Computed values

r²SCAN run on MgO (space group Fm-3m), in tension along [111], other stresses relaxed (remark: past the first instability in r2SCAN) finished: true tensile stress (at 32.5% tensile strain) = 76.1 GPa, true tensile stress (at 35% tensile strain) = 77.7 GPa, true tensile stress (at 37.5% tensile strain) = 78.7 GPa, true tensile stress (at 40% tensile strain) = 79.1 GPa, true tensile stress (at 42.5% tensile strain) = 79.3 GPa, true tensile stress (at 45% tensile strain) = 79.1 GPa
r2SCAN on r2SCAN+rVV10 geometries run on bare C54-TiSi2(001), N atom (in C8H24N4Ta; bonded to 2 C and Ta; N-C 1.44 to 1.46 Å, N-Ta 2.04 Å) of reacted Ta(NMe2)5 (split into C8H24N4Ta (on Si and Ti) and C2H6N (on Ti)), coverage 0.64 per nm² (remark: the thin slab distorts; the surface is metastable, as it has a lower form; other products may be lower) finished: Bader charge of N (ground state) = -1.21 e, Bader charge of N (with the core hole, counting its charge) = -1.16 e, adsorbate's gain of Bader electrons with the core hole (which overstates the charge transfer) = 0.73
r2SCAN+rVV10 run on unsupported 5-cation-layer Hf0.5Zr0.5O2 (101) slab cleaved from the tetragonal P42/nmc phase, orientation referred to a 3.6 Å × 3.6 Å × 5.2 Å cell, cation planes alternately Hf and Zr, peroxide formed by adding 1 O per 45 Å² to each face (remark: not checked against measurements) finished: surface stress along the cell's 7.16 Å edge (positive if tensile) = 2.62 N/m, surface stress perpendicular to the cell's 7.16 Å edge (positive if tensile) = 3.83 N/m, magnitude of the shear surface stress along the cell's 7.16 Å edge = 0.01 N/m
GGA-PBEsol run on Al at the Σ5 (310)[001] symmetric tilt grain boundary in fcc Ir, one solute atom per 0.94 nm² (remark: only its sign in r2SCAN was checked against measurements) finished: Rice-Wang change in the work of separation per solute atom (negative if embrittling) (solute left where the cleavage finds it) = 0.09 eV
HSE06 on r2SCAN geometries run on amorphous oxide with a metal composition of In:Ga:Zn = 1:2:1, Zn atom (bonded to 4 O; 2.35 Å from the defect) at interstitial H (charge -1; as a hydroxyl; nearest metals Ga at 2.3 Å, Zn at 2.3 Å, In at 2.6 Å, Ga at 2.8 Å and Ga at 3.0 Å) (remark: such values missed their lab check; a learned potential made the glass; it may ionize in a larger cell; metals trap two of the electrons, and in HSE06 such forms are almost never as stable as charge +1) finished: quadrupole coupling C_Q of ⁶⁷Zn = -19.2 MHz
transition-state theory on r2SCAN+rVV10 run on TiN(100) (clean surface), MoOCl4 adsorbed on a full inhibitor layer of bis(dimethylamino)dimethylsilane (bound by SiMe2(NMe2)2 → SiC4H12N* + C2H6N*; 1.1 per nm²), 1.78 nm² supercell (remark: not checked against measurements; with estimated vibrations) finished: Arrhenius activation energy of molecular desorption (400 °C) = 5.75 eV, log10 of the prefactor of molecular desorption in s⁻¹ (400 °C) = 18.9, log10 of the rate constant of molecular desorption in s⁻¹ (250 °C) = -36.5, log10 of the rate constant of molecular desorption in s⁻¹ (400 °C) = -24.1, log10 of the rate constant of molecular desorption in s⁻¹ (550 °C) = -16.3
r2SCAN-D4//ωB97X-D3(BJ) run on gaseous GeH3(SMe), name: (methanethiolato)germane (remark: not checked against measurements; the ion is at best metastable) finished: adiabatic electron affinity = -0.11 eV, anion vertical detachment energy = 1.36 eV
r2SCAN ΔSCF run on InGaZnO4 (space group P2/m), interstitial O, Ga and Zn ordered in rows, charge -2, atom: O with 1 Ga at 1.87 Å, 3 Zn at 1.97 to 2.19 Å and 1 O at 2.42 Å, part of the defect (remark: such values missed their lab check) finished: core-level O 1s binding-energy shift (relative to the mean over O's sites in the perfect crystal) = -2.23 eV, initial-state part of the O 1s shift (relative to the mean over O's sites in the perfect crystal) = -2.16 eV, final-state (screening) part of the O 1s shift (relative to the mean over O's sites in the perfect crystal) = -0.07 eV
transition-state theory on r2SCAN-D4//PBE0-D3(BJ) with Lindemann falloff run on gas-phase reaction Al(Me-amd)Cl2 → Al(CH3)Cl2 + CH3NCNCH3, Me-amd: N,N'-dimethylacetamidinate (remark: the same calculation in ωB97M-V missed its lab check on main-group rates; the saddle lies below the separated products; a bond opens before this saddle, over an unknown barrier) finished: log10 of an upper bound on the rate constant in s⁻¹ (300 °C, in 100 Pa of N2) = -7.9
B2GP-PLYP-D3(BJ)//ωB97X-D3(BJ) run on dissociative attachment (e + Pd(O2CH) → O2CH⁻ + Pd, gas phase) (remark: not checked against measurements) finished: thermochemical threshold energy at 0 K = -0.58 eV
transition-state theory on r2SCAN+rVV10 run on bare Cu(111) slab, TaCl5 adsorbed, supercell area 0.88 nm², p_gas = 10 Pa finished: log10 of the equilibrium fractional coverage by the intact molecule, ignoring reactions (250 °C) = 0.0
r2SCAN+rVV10//rev-vdW-DF2 run on adlayer of NiCp on Ni(111), surface cell area 0.85 nm² (remark: not checked against measurements) finished: mean formation energy per adsorbate (1.2 per nm², against Ni(s), CH4(g) and H2(g)) = 5.86 eV, mean formation energy per adsorbate (2.4 per nm², against Ni(s), CH4(g) and H2(g)) = 5.83 eV, mean formation energy per adsorbate (3.5 per nm², against Ni(s), CH4(g) and H2(g)) = 5.80 eV, mean formation energy per adsorbate (4.7 per nm², against Ni(s), CH4(g) and H2(g)) = 6.15 eV
r2SCAN with HSE06 band edges run on BN (space group F-43m), interstitial Ru, in the growth that favours it most, with chemical potentials relative to the elements of 0 eV for Ru (remark: a lower state may be missing; not checked against measurements) finished: formation energy with Fermi level at valence band top (charge +1) = 15.39 eV
scalar-relativistic r2SCAN run on isolated Li⁰–S⁰ atom pair, pair potential normalized to the Coulomb repulsion of the bare nuclei, lowest electronic state obtained (remark: not checked against measurements) finished: screening function (0.05 Å apart) = 0.713, screening function (0.07 Å apart) = 0.639, screening function (0.1 Å apart) = 0.545, screening function (0.125 Å apart) = 0.480, screening function (0.15 Å apart) = 0.426, screening function (0.2 Å apart) = 0.347
r2SCAN+rVV10 run on polar orthorhombic ZrO2 with Si substituting for 6.25% of the cations, in-plane cell vectors of the polar phase's (001) plane scaled by +1% biaxial strain, own orientation of lowest energy, one special quasi-random Zr30Si2O64 cell (remark: not checked against measurements; the best-oriented polar phase is strongly distorted) finished: shortest edge of the pseudocubic cell = 5.020 Å, middle edge of the pseudocubic cell = 5.099 Å, longest edge of the pseudocubic cell = 5.359 Å
r2SCAN ΔSCF on HSE06 geometries run on a-Al2O3-coated a-InGaZn4O7, Al atom (bonded to 3 O at 1.72 to 1.77 Å and 1 F at 1.84 Å; bonded to the added F; 0.4 Å into the amorphous InGaZn4O7 from the interface) at an O vacancy with added 2 F (charge 0; 0.9 Å into the amorphous Al2O3 from the interface) in a stack (remark: atoms' shifts narrowly missed their lab check; one small model of the interface; the frozen core made Al's shifts 12% off in test molecules; includes this model's interface dipole) finished: core-level Al 2p binding-energy shift (relative to the mean line inside the amorphous Al2O3 without the defect) = 0.57 eV
rev-vdW-DF2 run on scission of surface-bound CH3C(C)O into surface-bound CH3CO and a carbon adatom on Ru(0001) (remark: this method missed its lab check) finished: activation barrier from the adsorbed reactant = 0.49 eV
r²SCAN run on L12 Al3Sc(111) / 4 atomic planes of bcc Ta(110) / L12 Al3Sc(111) junction, lowest layer named first, shared in-plane supercell holding 4:15:4 surface cells, peak strain 4%, angle between close-packed rows across the lower interface 22°, across the upper 22°, metal on both sides oriented alike (remark: this method missed its lab check; an idealized interface) finished: work of adhesion (between the Ta and the upper Al3Sc) = 3.13 J/m²
LAK + Landauer transport run on the asymmetric 35.4° grain boundary (1 -4 1)/(-11 -4 5) (Σ27) in bcc Nb (remark: the same calculation in r2SCAN missed its lab check; may depend on the cell's size; a form of nearly equal energy has another resistance) finished: specific resistance = 0.720 fΩ m², mean electron reflection probability (incident from the (1 -4 1) grain) = 57.8 %, mean electron reflection probability (incident from the (-11 -4 5) grain) = 57.2 %, Landauer conductance per area = 0.7985 ×10¹⁵ S/m²
r2SCAN-D4//ωB97X-D3(BJ) run on the gas-phase dissociative ionization e⁻ + MoO2Cl(NEt2) → MoOCl(NEt2) + O⁺ + 2 e⁻ (remark: not checked against measurements; a ground state's spin is unsure) finished: thermochemical threshold energy at 0 K = 20.51 eV
r²SCAN run on amorphous oxide with a metal composition of In:Ga:Zn = 2:1:1, O atom (bonded to 1 In, 2 Ga and 1 Zn; 2.48 Å from the defect) at interstitial H (charge -1; as H on metal; nearest metals Ga at 1.7 Å, Ga at 1.7 Å, Ga at 2.8 Å, Ga at 3.1 Å and Zn at 3.3 Å) (remark: not checked against measurements; a learned potential made the glass; usually not the lowest form at this charge; without the cell's charged background, about 0.2 eV higher per unit of positive charge; with the core hole its sign may differ) finished: initial-state O 1s binding-energy shift (relative to its element's mean in the defect-free film) = 0.30 eV, initial-state O 1s binding-energy shift (relative to the same atom without the defect) = -0.06 eV
LC-ωPBE-D3(BJ)/SMD//B3LYP-D4 with no outer waters and a literature proton hydration energy run on aqueous equilibrium [SiF2(OH)3]⁻ ⇌ [SiO2F2]²⁻ + H2O + H⁺ (remark: the same calculation in ωB97M-V/SMD missed its lab check; the method's mean absolute error on like measurements is 4.1 log units) finished: pKa at 25 °C = 26.0
r2SCAN+rVV10 run on wz-GaN with a cation-site In concentration of 8.33%, (0001) layer biaxially strained by -3%, one Ga44In4N48 quasirandom cell, no configurational averaging finished: effective coordination number of Ga = 4.0, mean bond length of Ga = 1.920 Å, effective coordination number of In = 4.0, mean bond length of In = 2.085 Å, effective coordination number of N = 3.9, mean bond length of N = 1.928 Å
GGA-PBEsol run on Er-doped, O-deficient tetragonal Hf0.5Zr0.5O2 (P42/nmc) with Er on 6.25% of cation sites and compensating vacancies on 1.56% of O sites, in-plane cell vectors of the polar phase's (111) plane scaled by +2% biaxial strain, own orientation of lowest energy, one special quasi-random Hf15Zr15Er2O63 cell (remark: the same calculation in r2SCAN+rVV10 missed its lab check; the tetragonal cell is distorted, and is tetragonal only on average; functionals disagree widely) finished: mean static permittivity (at fixed strain) = 36.8, static permittivity normal to the film (at fixed strain, with its fourfold axis at about 55° to the film's normal) = 28.3, lowest principal static permittivity (at fixed strain) = 21.1, middle principal static permittivity (at fixed strain) = 33.8, highest principal static permittivity (at fixed strain) = 55.6
rev-vdW-DF2 run on SiClCH3 adsorbed on Si-terminated tetragonal WSi2(112) finished: shortest bond from adsorbate Si to surface Si = 2.28 Å, shortest bond from adsorbate Si to surface W = 2.58 Å, C-H bond length within the adsorbate = 1.10 Å, C-Si bond length within the adsorbate = 1.88 Å, Si-Cl bond length within the adsorbate = 2.12 Å
PBEsol (partly with r2SCAN force constants) + T-matrix and Boltzmann transport run on zinc-blende gallium antimonide (space group F-43m), substitutional Mg impurity at the Ga site (Mg_Ga), q = -1, defect density 1×10²⁰ cm⁻³, without phonon-carrier scattering (remark: the same calculation in r2SCAN missed its lab check on dopants that give free carriers; the defect's scattering is probably a little low; the host's gap nearly or wholly closes in this functional) finished: lattice thermal conductivity at 300 K (with only the defect's force-constant change) = 16.6 W/(m K)
RPBE//rev-vdW-DF2 run on Zn(N(CH3)2)(C2H5) adsorbed on Mo(110) (remark: the same calculation in rev-vdW-DF2 missed its lab check) finished: adsorption energy (negative if bound) = -1.37 eV, formation energy (against Zn(s), CH4(g), NH3(g) and H2(g)) = 3.40 eV
ωB97X-D3(BJ) run on gaseous Ir(Me-amd)(CO), name: carbonyl(N,N'-dimethylacetamidinato)iridium finished: zero-point energy = 3.838 eV
r2SCAN + transition-state theory run on oxygen vacancy in amorphous indium–gallium–zinc oxide (In:Ga:Zn atomic ratio 1:1:2), model 5 (162 atoms/cell) (remark: a learned potential made the glass; not checked against measurements) finished: activation energy of the defect's diffusivity (charge +2, 100 to 400 °C) = 1.21 eV, log10 of the diffusivity's Arrhenius prefactor in cm²/s (charge +2, 100 to 400 °C) = -1.8
LDA run on polar orthorhombic (Pca21) ZrO2 with Al on 12.5% of the cation sites, Ge on 6.25% of the cation sites and compensating vacancies on 3.12% of the O sites, stress-free, one quasi-random Zr26Al4Ge2O62 cell (remark: the polar phase is strongly distorted) finished: mean static permittivity (at fixed strain) = 27.5, static permittivity along the long axis a (at fixed strain) = 19.7, static permittivity along b (at fixed strain) = 27.8, static permittivity along the polar axis c (at fixed strain) = 35.0
r2SCAN + Kubo-Greenwood on PBEsol geometries run on cubic cobalt disilicide (CoSi2) (space group Fm-3m), P randomly substituted for Si, 4% of Si sites, equivalent to 2.9 per 100 total lattice sites, no thermal vibrations, isotropic average (remark: not checked against measurements; the extrapolation to zero broadening is over 20% unsure) finished: residual resistivity = 2.4 μΩ cm, residual resistivity per defect concentration = 0.83 μΩ cm per % of sites
ωB97X-D3(BJ) run on the gas-phase protolysis Si(CH3)3(N(CH3)2) + N2H4 → Si(CH3)3(NHNH2) + HN(CH3)2 finished: activation entropy at 298 K and 1 bar (from separated reactants, singlet path) = -188.5 J/(mol K), zero-point contribution to the activation enthalpy (from separated reactants, singlet path) = -0.9 kJ/mol